Computed values

ZrHf2Sr3O9 (space group P4/mmm, No. 123), -1.5% equibiaxial strain in (001) | SevenNet-l3i5 (machine-learned potential) | average volume per atom 14 Å3/atom